Simulation summary

MgRuAs2 in #160 by PBE → lattice constant a 4.010 Å, lattice constant c 20.46 Å, density 4.810 g/cm³, mean distance to the nearest neighbour 2.420 Å